iron thiogallate in No. 82
functional: r2SCAN
heat of formation: -0.7 eV per atom

Ca4Ti4GeSi3O20 in No. 1
functional: r2SCAN
heat of formation: -3.2 eV per atom

RbTl2NpCl6 in No. 146
functional: r2SCAN+rVV10
heat of formation: -1.9 eV per atom

Sc4PtIn3 in No. 123
functional: r2SCAN
heat of formation: -0.7 eV per atom

CuMnAm2O6 in No. 14
functional: r2SCAN+U
heat of formation: -2.4 eV per atom

ordered ScIn0.5Ga0.5 in No. 51
functional: r2SCAN
heat of formation: -0.6 eV per atom

Tm4Ni2InGe4 in C2/m
functional: r2SCAN
heat of formation: -0.9 eV per atom

CaScPd6 in No. 123
functional: r2SCAN
heat of formation: -0.7 eV per atom

Mn2ScS4 in No. 76
functional: r2SCAN
heat of formation: -1.4 eV per atom

LaCuAuGe2 in No. 119
functional: r2SCAN
heat of formation: -0.6 eV per atom

Mg2Ag5Ga2 in No. 15
functional: r2SCAN
heat of formation: -0.1 eV per atom

La3Ga3Al2 in No. 63
functional: r2SCAN
heat of formation: -0.7 eV per atom